First-principles data

Task: estimate the DFT-PBEsol result for TiSiN2O (Cc) (+1% uniaxial strain along [001]).
Answer: strain energy 0.587 meV atom⁻¹ and uniaxial stress (tension positive) 1.383 GPa

Q: What does PET-OMat-S (machine-learned potential) give for Co2Mn (P-3m1) (-1% strain applied along the [1-100] axis)?
A: The strain energy is 1.205 meV atom⁻¹ and the uniaxial stress (tension positive) is -3.853 GPa.